DFT results

[r2SCAN] USc2NbC4 [P2/m]: NN Nb–C separation = 2.25 Å, NN U–C separation = 2.30 Å, NN Sc–C separation = 2.38 Å